crystal & symmetry & case & theory & CBM effective mass [m₀] \\
\hline
HgNCl & P21/c & at 4 GPa & PW91 & 0.40 \\
Hg2ZnTe3 & C2 & - & DFT-LDA & 0.29 \\